CaCr2B6 (Immm) by r2SCAN meta-GGA → a-axis lattice constant 3.029 Å, unit-cell parameter b 6.556 Å, length of lattice vector c 8.269 Å, mass density 4.225 g/cm^3, average nearest-neighbor distance 1.953 Å, mean interatomic distance between chromium and its 10 nearest neighbouring atoms 2.173 Å
CdAt2 (P-3m1), sheet, 3 layers by DFT-LDA → E_vac − E_VBM 6.1 eV
intermetallic MgY6Ru5 (C2/m), Fe_Ru (site 3 of 3), substituted fraction x = 1/10 by r²SCAN+rVV10 (remark: doubtful: it includes the strain energy of another functional's geometry) → energy of substitution 1.1 eV
germanium (Ge) (I4/mmm) by PBE0 (remark: doubtful: the run may have ended in a false, metastable or unconverged electronic or spin state) → calculated bandgap 0.0 eV
NiAs-type MgTe (P63/mmc), Se substituting for Mg, 1 in 24 by r2SCAN meta-GGA → calculated widest band gap in the vicinity of the Fermi level 0.859 eV, calculated E_LUMO − E_HOMO 0.859 eV [measured: undoped MgTe (phase not stated): band gap = 3.49 eV]
ordered W0.5Mo0.5Ge2 (P4/mmm) by r2SCAN meta-GGA → a-axis lattice constant 3.321 Å, length of lattice vector c 8.185 Å, mass density 10.49 g/cm^3, average nearest-neighbor distance 2.667 Å, shortest interatomic distance d_min 2.644 Å
intermetallic Zr3Pt2AuAl3 (P31m), Au_Zr[0], simulation box of 54 atoms by HSE06 hybrid DFT → density of states within about 0.4 eV of the Fermi energy 0.407 states/eV per atom
Sc4Ni3Sn (C2/m) by r2SCAN meta-GGA → volume per atom 17 Å^3/atom
CuAgCdSiS2Te2 (C2) by DFT (PBEsol) → calculated bandgap 0.2 eV
scandium titanium bismuth antimonide (Sc2Ti2BiSb) (I4mm), V_Sb[0], simulation box of 30 atoms by r2SCAN meta-GGA → mean radial shift ⟨Δr⟩ of the defect's first neighbours (negative if inward) -0.037 Å, maximum host-atom displacement Δr_max 0.141 Å
SrZnOTe(100) surface (Cmc2_1), 6.4 Å slab by HSE06 hybrid DFT → calculated bandgap 3.1 eV
L12 NbRu3 (Pm-3m) by PBEsol+DMFT → max. long-lived d moment (PM state) 0.155 μ_B, maximum equal-time d-shell moment 1.704 μ_B, quasiparticle mass renormalization 1.208
MgPt5Zn4 (P4/mmm) by r2SCAN meta-GGA → density of states within about 0.2 eV of the Fermi energy 0.203 states/eV per atom
Li2CaAg2P2 (R-3m) by GAM → density of states within about 0.2 eV of the Fermi energy 0.068 states/eV per atom
B2 PdCu (Pm-3m), W_Cu, substituted fraction x = 1/16 by r2SCAN meta-GGA → a-axis lattice constant 2.989 Å, average bond length at the dopant site (8 nearest neighbors) 2.579 Å, ΔV_atom/V_atom 0.924 %
GeSb2Te4 (Pbam), neutral Sb-on-Ge antisite, 28-atom cell, from the pure elements by SCAN (remark: doubtful: it includes the strain energy of another functional's geometry) → E_form 0.2 eV
intermetallic MgCu3Ga2(10-10) surface (P6_3/mmc), 10.8 Å slab by r2SCAN meta-GGA → surface energy 1.3 J/m2
Bi2Se3O10 (C2/c), In_Se (4-fold site), substituted fraction x = 1/6 by MS1 → calculated widest band gap in the vicinity of the Fermi level 2.914 eV, calculated E_LUMO − E_HOMO 0.000 eV
intermetallic Hf3Fe4In (C2/m) by r²SCAN+rVV10 → density of states within about 0.4 eV of the Fermi energy 0.911 states/eV per atom
dicobalt germanide (Co2Ge), film with its surfaces parallel to the (100) planes, ≈7 Å thick, Co → Pt substitution at the outermost Co sites by HSE06 hybrid DFT → density of states within about 0.2 eV of the Fermi energy 0.288 states/eV per atom, spin polarisation near the Fermi level 5.28 %, largest single-site spin moment (m_max) 1.973 μ_B
Hf3S2SeTe3 (Cm), Sc_Hf (next to 2 S, 1 Se and 3 Te), substituted fraction x = 1/9 by r²SCAN+D3(BJ) → a-axis lattice constant 14.96 Å, unit-cell parameter b 3.783 Å, length of lattice vector c 9.175 Å, average bond length at the dopant site (6 nearest neighbors) 2.762 Å, ΔV_atom/V_atom -0.248 %
intermetallic La3Ni (Pnma) by r2SCAN meta-GGA → density of states within about 0.4 eV of the Fermi energy 1.148 states/eV per atom
Ru2RhNi2Al5 (P4mm), (110) surface, 6.3 Å film by vdW-DF-C09 (remark: doubtful: it includes the strain energy of another functional's geometry) → surface energy 2.4 J/m2
Ag2CO3 (P21/m), Pt substituting for Ag, 1 in 12 by HSE06 hybrid DFT (remark: doubtful) → calculated widest band gap in the vicinity of the Fermi level 1.175 eV [measured: undoped Ag2CO3 (monoclinic, P21/m): band gap = 2.5 eV]
Zn2In2O5 (R3m), P substituting for O (site 5 of 5), 1 in 20 by r2SCAN meta-GGA → M_tot per cell 1 μ_B, largest single-site spin moment (m_max) 0.321 μ_B
gold antimonide (AuSb) (Fm-3m), Sb_Au[0], 32-atom simulation cell, Sb-rich chemical potentials by r2SCAN meta-GGA (remark: doubtful) → E_form 0.4 eV
As2Te2S (C2/m) by HSE06+D3 → volume per atom 26 Å^3/atom
AuCuZn2 (Pmmn), (100) surface, 4.4 Å film by r2SCAN meta-GGA → calculated bandgap 0.0 eV
rubidium chromium hydride (Rb3CrH6) (Fm-3m), (110) face, 9.3 Å slab by HSE06 hybrid DFT → z_max − z_min of the slab's atomic positions 8.383 Å, shortest interatomic distance d_min 1.733 Å
silver tetrabromomercurate(II) (Ag2HgBr4) (I-4) by r²SCAN+SOC → hole effective mass mh* harmonically averaged over directions 0.712 m₀
Ca4Al6O13 (I-43m), Hg substituting for Al, 1 in 12 by r2SCAN meta-GGA (remark: doubtful) → energy of substitution 10.2 eV
ordered In0.5GaAl0.5O3(11-20) surface (R-3), 10.3 Å slab by DFT-LDA → E_vac − E_VBM 7.7 eV